Computed values

At the rev-vdW-DF2 level, AlB3N4 [Imm2] (at 1.5 GPa) shows a mean electron mass of 0.57 m_e.
According to PBE, Mg6FeNiO8 [Fm-3m] (remark: not the ground state) has a density of 4.202 g/cm³, a mean distance to the nearest neighbour of 2.113 Å, a lattice constant a of 8.499 Å and a mean distance from the Fe site to its 6 nearest neighbours of 2.093 Å.
According to GFN1-xTB (tight binding), GeSi2 [Cm] (+1.5% biaxial strain in the (001) plane) has a volume of 23 Å³/atom.
According to LDA (VWN), CoHfNiRu [F-43m] (fixed TiRuCoNi cell) has a density of states within about 0.2 eV of the Fermi level of 0.901 states/eV per atom, a mean Fermi velocity of 1.845 10⁵ m/s, a spin polarisation near the Fermi level of -34.61 % and a largest spin moment on one atom of 1.611 μB.
At the PBE0+D3(BJ) level, Ga<sub>3</sub>InN<sub>6</sub>Sc<sub>2</sub> [Cm] shows a computed band gap of 2.9 eV.
At the SevenNet-l3i5 (machine-learned potential) level, PdPtSi<sub>2</sub> [P2<sub>1</sub>/m] (applied [010]–[001] shear of +0.75%) shows an energy relative to the unstrained cell of 0.092 meV/atom and a shear stress of 0.255 GPa.
According to MACE-MPA-0 (machine-learned potential), Ba<sub>2</sub>NbO<sub>6</sub>Sn [P4/mmm] has an elastic constant C44 of 70.06 GPa, a Poisson's ratio (Hill average) of 0.221, a longitudinal speed of sound in a polycrystal of 5.634 km/s, a transverse speed of sound in a polycrystal of 3.374 km/s and an elastic Debye temperature of 452.9 K.
At the PW91 level, 3C-CSi (uniaxially strained by +1.5% along [110]) shows a hole mass (harmonic mean over directions) of 0.499 m_e. Experiment gives unstrained CSi (3C, F-43m) a hole mass of 0.45 m_e.
According to vdW-DF-C09, NiSi<sub>8</sub>Ti<sub>3</sub> [Pm-3m] has an energy of formation of -0.1 eV/atom.
According to r2SCAN, HfV2H4 [I41/a] (-1% biaxial strain in the (001) plane) has a computed band gap of 0.0 eV.
According to MACE-MPA-0+D3(BJ) (machine-learned potential), MgSe<sub>2</sub>Zn [R3m] has a lowest optical phonon at the zone centre (negative if imaginary) of 47.88 cm⁻¹.
According to PBEsol, HfO<sub>8</sub>Zr<sub>3</sub> [Pmm2] (-1% equibiaxial strain in (001)) (remark: doubtful) has a hole mass (harmonic mean over directions) of 1.181 m_e.